{"formula": "Zr₂CSn MAX phase", "sg": "P6₃/mmc, #194", "case": "(0001) in-plane biaxial strain of +1.5%", "xc": "WC+SOC", "density of states within about 0.2 eV of the Fermi level [states/eV per atom]": 0.388}